{"formula": "Ta(NtBu)(NEt2)3 adsorbed on bare rutile TiO2(110)", "case": "not dissociated, surface concentration 0.65E14 cm-2", "xc": "r2SCAN+rVV10", "remark": "not checked against measurements; depends on the slab's thickness; at best metastable, as a reacted form is lower in r2SCAN+rVV10", "adsorption energy E_ads (negative = exothermic) [eV]": -1.50}
{"formula": "monoclinic ZrO2", "sg": "P2_1/c, #14", "case": "substitutional C on the O site, 3-fold Zr-coordinated O site, mean distance 2.09 Å, total magnetic moment 2 μB for q = +2 and 1 μB for q = +1, metastable configuration for q = +1", "xc": "HSE06", "remark": "one charge is never the lowest (negative U); the spin is unsure; such energies were too low in their lab check", "vertical luminescence energy for conduction-band electron capture, initial defect charge +2 [eV]": 1.23, "E_abs for electron photoemission to the conduction band from q = +1 (vertical) [eV]": 3.32}
{"formula": "HfZrO4", "sg": "Pc", "case": "W on Hf's site, polar orthorhombic phase, Hf and Zr in alternate (001) planes, charge -1, spin 3/2, about C1 symmetry, nucleus: O with 1 Hf at 2.03 Å and 2 Zr at 2.03 to 2.14 Å, 2.8 Å from the atom with the most spin", "xc": "DD-PBE0 on HSE06 geometries", "remark": "the sign means little, as η is near 1", "quadrupolar coupling constant χ of oxygen-17 [MHz]": 0.79}
{"formula": "Cu", "sg": "Fm-3m, #225", "case": "(100) cleavage through a layer of substitutional La on Cu sites, 3.92 La atoms/nm² (1 per 4 primitive surface cells), charge-neutral supercell, cleaved between atomic layers 1.79 Å apart, La on the relaxed cleavage surface", "xc": "r²SCAN", "work function Φ (of the face with La) [eV]": 1.95}
{"formula": "Mo3Al", "sg": "Pm-3n, #223", "case": "Zr diffusion via vacancies, substituting for Mo, as a complex with a vacant Mo site", "xc": "r²SCAN", "remark": "not checked against measurements; an upper bound; activation energies built on it missed their lab check", "3D migration barrier [eV]": 4.06, "maximum saddle-point energy of the dopant-moving jumps, with the lowest dopant–vacancy pair as zero [eV]": 3.32}
{"formula": "decomposition of surface-bound N2H4 to surface-bound NH2NH and H on Mo(110) with 7.1 coadsorbed CO per nm²", "case": "1.12 nm² cell", "xc": "rev-vdW-DF2", "remark": "this method missed its lab check on clean surfaces' barriers; any barrier to entering the layer is left out", "transition-state level on the energy profile, with the gas-phase reactant as zero [eV]": -1.25}
{"formula": "4H-SiC", "case": "complex formed by substitutional B on the C site and a vacancy on the C sublattice, C_k–C_k site pair, M(q = +1) = 0 μ_B, M(q = 0) = 1 μ_B", "xc": "r2SCAN + one-dimensional multiphonon theory with HSE06 coupling", "remark": "from an extrapolated curve; other routes probably dominate; such values missed their lab check badly, and real capture can be far faster", "direct nonradiative multiphonon electron capture cross section at T = 300 K, initial charge state +1 [cm²]": 8.4e-16}
{"formula": "the gas-phase dissociative ionization e⁻ + Ti(NMe2)3(O2CH) → Ti(NMe2)3 + O2CH⁺ (rearranged) + 2 e⁻", "xc": "B2GP-PLYP-D3(BJ)//ωB97X-D3(BJ)", "remark": "not checked against measurements", "thermodynamic threshold (T = 0 K) [eV]": 12.78}
{"formula": "Al(N(CH3)2)* → Al* + N(CH3)2* on Al-terminated Ni2Al3(10-11)", "xc": "rev-vdW-DF2", "remark": "this method missed its lab check", "activation barrier relative to the adsorbed reactant [eV]": 0.74}
{"formula": "cassiterite (SnO2)", "case": "complex formed by substitutional Ga on the Sn site and substitutional N on the O site, charge -1, spin 1/2, about C2v symmetry, nucleus: O with 3 Sn at 2.05 to 2.07 Å, 3.22 Å from the atom with the most spin, mean of 2 alike", "xc": "HSE06", "¹⁷O principal hyperfine coupling constant (smallest in magnitude) [MHz]": 2.07, "¹⁷O principal hyperfine coupling constant (middle by magnitude) [MHz]": 2.19, "principal component of A(¹⁷O) with the largest absolute value [MHz]": 3.03, "core contribution to the ¹⁷O Fermi contact term [MHz]": -0.38}
{"formula": "GeSe glass", "case": "one H2 molecule, guest in the most stable position of one cell, its centre 2.91 Å from the nearest atom of the empty glass, nearest guest–host pair H–Se at 2.75 Å", "xc": "rev-vdW-DF2 on r2SCAN+rVV10 geometries", "remark": "not checked against measurements; a learned potential made the glass", "binding energy of the dissolved species in the host (free gas as zero, negative if bound) [eV]": -0.01}
{"formula": "Si dangling bond back-bonded to two Si and one O near the HfO2/Si(001) interface", "case": "0.4 Å into the Si from interface 1, the upper (001) face of Si against HfO2, total charge -1, reaction: Si-H → H in one of that atom's back bonds", "xc": "HSE06 + transition-state theory with a kT/h prefactor", "remark": "one path at one site in one model; a carrier stays in the bands, so the reacting atoms have another charge; this method missed its lab check", "order of magnitude, log10(k/s⁻¹), of the forward rate with zero-point vibrational energy correction at 125 °C": -11.1, "order of magnitude, log10(k/s⁻¹), of the forward rate with zero-point vibrational energy correction at 400 °C": -1.0}
{"formula": "OH-terminated amorphous InGaZnO4 (6.9 OH nm⁻²)", "case": "C atom (bonded to 3 H and N; one of 8 alike) of intact adsorbed Zr(NMe2)4, adsorption density 0.86 nm⁻²", "xc": "HSE06 ΔSCF on r2SCAN+rVV10 geometries", "remark": "not checked against measurements; one small patch, and a learned potential made the glass; the surface is metastable, as it has a lower form; at best metastable, as a reacted form is lower", "C 1s XPS binding-energy shift referenced to the 8-atom mean for C bonded to 3 H and N in gaseous Zr[N(CH3)2]4 [eV]": -0.32}
{"formula": "interstitial Ga near the interface of amorphous Al2O3 on amorphous InGa3Zn2O8", "case": "1.8 Å into the amorphous InGa3Zn2O8 from interface 1, bonded to 4 O at charge +3, bonded to 3 O + 1 Zn at charge +1", "xc": "TASK", "remark": "one site in one model; a metastable level in HSE06; includes a wider rearrangement of the stack; not converged with the cell's size; the same calculation in HSE06 missed its lab check", "ε(+2/+1) − E_VBM, a-InGa3Zn2O8 [eV]": 1.52}
{"formula": "2×1-reconstructed clean Ge(001)", "case": "reaction InCl3(g) → InCl2* + Cl* (dissociative adsorption; the two halves go to neighbouring atoms of two dimers in one row) at whichever two nearby dimer atoms give the lowest path (bare Ge and bare Ge), 2.56 nm² supercell", "xc": "r2SCAN+rVV10", "remark": "not checked against measurements", "energy of adsorption before reaction, with negative values for bound states [eV]": -2.75}
{"formula": "alpha-Al2O3", "sg": "R-3c", "case": "Ge on Al's site next to Mg on Al's site, charge -1, spin 1/2, about C3 symmetry, nucleus: Al with 6 O at 1.84 to 1.99 Å, 3.5 Å from the atom with the most spin, mean of 3 alike", "xc": "HSE06", "remark": "this charge is never the stable one; the isotropic part lacks core polarization", "isotropic component of the aluminum-27 hyperfine interaction [MHz]": 6.45, "²⁷Al dipolar hyperfine coupling b (A_∥ = a_iso + 2b) [MHz]": 0.59}
{"formula": "polar orthorhombic (Pca21) HfO2 with Nd on 6.25% of the cation sites and compensating vacancies on 1.56% of the O sites", "case": "clamped to the polar phase's (001) plane at 0% biaxial strain, in its own lowest orientation, one quasi-random Hf30Nd2O63 cell", "xc": "LDA", "remark": "not checked against measurements", "shortest pseudocubic lattice parameter [Å]": 5.000, "pseudocubic lattice parameter b_pc, with a_pc ≤ b_pc ≤ c_pc [Å]": 5.036, "longest pseudocubic axis [Å]": 5.206}
{"formula": "SiCl2CH3* → SiClCH3* + Cl* on the Sc/Si-terminated ScSi(010) surface (lattice constants c < a < b)", "xc": "r2SCAN+rVV10//rev-vdW-DF2", "remark": "the same calculation in rev-vdW-DF2 missed its lab check; no saddle was found on the path; a reactant or product has no intact minimum; further bonds break past the saddle", "energy of the highest point on the proposed path relative to the adsorbed reactant [eV]": 0.00}
{"formula": "TiSi", "sg": "Pnma, #62", "case": "Zr diffusion via vacancies, substituting for Ti, with an Ti vacancy partner, cell setting b < c < a", "xc": "RPBE on r2SCAN geometries", "remark": "not checked against measurements; activation energies built on it missed their lab check", "energy barrier for migration parallel to [010] [eV]": 3.24, "upper limit on the migration energy for diffusion in all three dimensions [eV]": 3.75, "maximum saddle-point energy of the dopant-moving jumps, with the lowest dopant–vacancy pair as zero [eV]": 3.04}
{"formula": "Zn2SnO4 (P4122):W_Zn 6.25%, 1.5×10²¹ cm⁻³", "case": "uncharged dopants in a regular array, each next to 6 oxygen atoms, r2SCAN lattice as before doping, point symmetry 2 at the dopant, SOC ignored", "xc": "TASK on r2SCAN geometries", "remark": "the same calculation in HSE06 missed its lab check", "electron optical mass parallel to c for the rigid-band host at equal carrier concentration [m0]": 0.482, "conductivity effective mass perpendicular to c (pristine host, rigid-band model, same electron density) [m0]": 0.489}
{"formula": "amorphous indium gallium zinc oxide with an atomic ratio of In:Ga:Zn = 4:1:1", "case": "Zn atom (bonded to 4 O; 2.87 Å from the defect) at an O vacancy (charge +2; the missing O was bonded to 2 In and 1 Zn; nearest metals In at 2.3 Å, Zn at 2.4 Å, In at 2.6 Å, Zn at 2.9 Å and In at 3.1 Å)", "xc": "r²SCAN", "remark": "not checked against measurements; a learned potential made the glass; without the cell's charged background, about 0.2 eV higher per unit of positive charge; with the core hole its sign may differ", "Zn 1s binding energy shift in the initial-state approximation, relative to the Zn mean in the pristine film [eV]": -0.04, "initial-state ΔBE(Zn 1s) vs. the same atom without the defect [eV]": 0.07}
{"formula": "OH-terminated amorphous Ta2O5 (4.7 OH nm⁻²)", "case": "Zr atom (in C7H12NOZr; bonded to O, N and 5 C, and to O of the surface) of the adsorbed product of the step O-Zr(C5H5)(NMe2)2* + H2O → O-Zr(C5H5)(NMe2)(OH)* + HNMe2 (earlier: ZrCp(NMe2)3 binds at O-H and loses NMe2 as HNMe2), adsorption density 0.79 nm⁻²", "xc": "PBEsol ΔSCF on r2SCAN+rVV10 geometries", "remark": "not checked against measurements; one small patch, and a learned potential made the glass; the surface is metastable, as it has a lower form; the product may have lower forms; less sure for a transition metal in a compound", "ΔE_B Zr 3d5/2 relative to ZrCp(NMe2)3 in the gas phase, Zr with 3 N and 5 C neighbours [eV]": 0.37}
{"formula": "W", "sg": "Im-3m, #229", "case": "substitutional Hf dopant", "xc": "optB86b-vdW on r2SCAN geometries", "remark": "not checked against measurements", "solution energy of Hf relative to bulk Hf [eV]": -0.27}
{"formula": "Ga-Zn-O in the amorphous phase (Ga:Zn at. ratio 1:5)", "case": "Zn atom (bonded to 4 O; 3.78 Å from the defect) at an O vacancy (charge +2; the missing O was bonded to 1 Ga and 3 Zn; nearest metals Zn at 1.8 Å, Zn at 2.1 Å, Zn at 2.3 Å, Ga at 2.5 Å and Zn at 3.2 Å)", "xc": "HSE06 on r2SCAN geometries", "remark": "such values missed their lab check; a learned potential made the glass", "⁶⁷Zn quadrupolar coupling constant C_Q [MHz]": 10.4}
{"formula": "amorphous indium gallium zinc oxide with an atomic ratio of In:Ga:Zn = 3:2:1", "case": "O atom (bonded to 1 In, 1 Ga and 2 Zn at 1.86 to 2.46 Å), no defects, quench #4", "xc": "HSE06 on r2SCAN geometries", "remark": "such values missed their lab check; a learned potential made the glass", "oxygen-17 quadrupolar coupling C_Q [MHz]": 4.09}
{"formula": "α-quartz SiO2(0001) surface with 9.7 geminal OH groups per nm²", "case": "etch step (*O)SiF3 + HF(g) + MeOH(g) → *OH + CH3OH(g) + SiF4(g) (HF breaking the last Si-O back bond, with MeOH as the proton's relay; once the site has reacted with 1 HF), cell area 1.44 nm²", "xc": "transition-state theory on HSE06-D3(BJ)//r2SCAN+rVV10", "remark": "r2SCAN+rVV10 missed its lab check on barriers", "common logarithm of the rate coefficient in s⁻¹ for crossing the barrier from the adsorbed state at 25 °C": -11.8, "common logarithm of the rate coefficient in s⁻¹ for crossing the barrier from the adsorbed state at 250 °C": -2.6, "common logarithm of the rate coefficient in s⁻¹ for crossing the barrier from the adsorbed state at 600 °C": 2.3}
{"formula": "breakdown of CCHCHCC already adsorbed on Al/Ru-terminated RuAl(110) into CCHCHC* and adsorbed C", "xc": "harmonic transition-state theory on optB88-vdW//rev-vdW-DF2", "remark": "the same calculation in rev-vdW-DF2 missed its lab check on barriers", "log10 of the forward rate constant in s⁻¹ at 200 °C": -0.6, "log10 of the forward rate constant in s⁻¹ at 300 °C": 1.8, "log10 of the forward rate constant in s⁻¹ at 400 °C": 3.5, "log10 of the backward rate constant in site⁻¹ s⁻¹ at 300 °C and unit coverages": 0.1}
{"formula": "CH4 adsorbed on Si-terminated PtSi(011) (axes b < a < c) precovered with 3.8 CH3 per nm²", "case": "supercell area of 1.58 nm²", "xc": "rev-vdW-DF2", "Bader charge on the adsorbate (net) [e]": -0.02, "work function change upon adsorption, ΔΦ [eV]": 0.01, "wavenumber of the stiffest harmonic adsorbate mode [cm-1]": 3047}
{"formula": "La/W co-doped tetragonal ZrO2 (P42/nmc) with 12.5% La and 6.25% W on the cation sites", "case": "0 GPa, Zr26La4W2O64 quasirandom supercell, single configuration", "xc": "r2SCAN+rVV10", "remark": "the tetragonal cell is distorted, and is tetragonal only on average", "mass density [g/cm3]": 6.352}
{"formula": "Al(CH3)3* → Al(CH3)2* + CH3* on PF3-precovered (3.0 nm⁻²) Al/Rh-terminated RhAl(110)", "case": "supercell area of 1.01 nm²", "xc": "rev-vdW-DF2", "remark": "this method missed its lab check on clean surfaces' barriers; a bond is so stretched that an adsorbate may be little more than its pieces; an adsorbed state may be short-lived", "activation barrier relative to the adsorbed reactant [eV]": 0.06}
{"formula": "adsorbate-free β-Si3N4(0001)", "case": "Cl atom (bonded to Si; Cl-Si 2.20 Å) of intact adsorbed Si2Cl6, adsorption density 0.67 nm⁻²", "xc": "PBEsol ΔSCF on r2SCAN+rVV10 geometries", "remark": "not checked against measurements; the surface is metastable, as it has a lower form; partly dissociated, with a bond stretched by over 18%; at best metastable, as a reacted form is lower", "ΔBE(Cl 2p3/2) vs. Cl bonded to Si in Si2Cl6(g) [eV]": -2.71}
{"formula": "wurtzite-phase ZnO (0001) layer between two grounded Zr (0001) contacts", "case": "8 cation planes thick, hcp Zr strained to fit the film, single domain", "xc": "r2SCAN+rVV10", "remark": "not checked against measurements", "bulk ⟨Δz⟩ (mean out-of-plane polar cation–anion offset) [Å]": 0.63}